crystal & case & theory & remark & result \\
\hline
α-cristobalite SiO2(101) with 4.9 F per nm² & ligand transfer F* + SnCl4 → Cl* + SnFCl3, which hands Cl to a top Si atom (originally bonded to 3 O and 1 F), 1.63 nm² cell & transition-state theory on RPBE//r²SCAN+rVV10 & r2SCAN+rVV10 missed its lab check on barriers & base-10 logarithm of the forward rate per unoccupied site in s⁻¹, from the gas at 1 Torr, 150 °C -27.4; base-10 logarithm of the forward rate per unoccupied site in s⁻¹, from the gas at 1 Torr, 250 °C -22.1; base-10 logarithm of the forward rate per unoccupied site in s⁻¹, from the gas at 1 Torr, 350 °C -18.4 \\
Ge(100)-(2×1) saturated with coadsorbed OH and H (one of each per dimer, OH in a same-side arrangement along the row) & etch step (*Ge)2(*GeH)Ge(OH) + HF(g) → (*Ge)2GeF(OH) + *GeH2 (HF breaking the Ge-Ge dimer bond), at the Ge that starts bonded to O at 1.80, Ge at 2.44, Ge at 2.45 and Ge at 2.51 Å, whose 2.51 Å bond breaks, 1.28 nm² cell & transition-state theory on r²SCAN+rVV10 & this method missed its lab check on barriers & log10 of the forward rate per vacant site (s⁻¹) from the gas at a reactant partial pressure of 1 Torr and 250 °C -5.5; log10 of the forward rate per vacant site (s⁻¹) from the gas at a reactant partial pressure of 1 Torr and 600 °C -1.9; log10 of the forward rate constant (s⁻¹) at 25 °C, starting from the adsorbed reactant -15.0; log10 of the forward rate constant (s⁻¹) at 250 °C, starting from the adsorbed reactant -2.7; log10 of the forward rate constant (s⁻¹) at 600 °C, starting from the adsorbed reactant 3.9 \\